r2SCAN on HSE06 geometries predicts that a Mo-on-Si substitution (Mo(Si)) in 3C-SiC (F-43m, cubic) (3C polytype, charge 0, spin 1, about Td symmetry, nucleus: Si with 4 C at 1.88 to 1.89 Å, 5.34 Å from the atom with the most spin, mean of 12 alike) (remark: the isotropic part lacks core polarization) has an isotropic hyperfine constant a(²⁹Si) of -0.99 MHz and a ²⁹Si anisotropic hyperfine parameter b (with A∥ = a + 2b) of -0.09 MHz.

HSE06 predicts that a S–N defect pair (S(Si)–N(Si)) in diamond cubic Si (Fd-3m, cubic) (charge 0, spin 1/2, about C3v symmetry, nucleus: Si with 4 Si at 2.35 to 2.41 Å, 5.92 Å from the atom with the most spin, mean of 6 alike) (remark: the cell is far too small for this state; sensitive to the k-mesh; rough, as it's sensitive to the k-mesh; the isotropic part lacks core polarization) has an isotropic hyperfine constant a(²⁹Si) of -13.2 MHz and a ²⁹Si anisotropic hyperfine parameter b (with A∥ = a + 2b) of -0.47 MHz.